Crystal  System  Method  Remark  Nuclear quadrupole coupling constant C_Q of ¹⁷O [MHz]
low-density amorphous InGaZnO4 (4.75 g/cm³)  O atom (bonded to 3 In; 3.14 Å from the defect) at an O vacancy (charge 0; the missing O was bonded to 2 In and 1 Zn; nearest metals In at 1.8 Å, Zn at 2.2 Å, In at 2.5 Å, Ga at 3.3 Å and In at 3.6 Å)  HSE06 on r2SCAN geometries  such values missed their lab check; a learned potential made the glass; includes a lasting rearrangement of the glass  5.88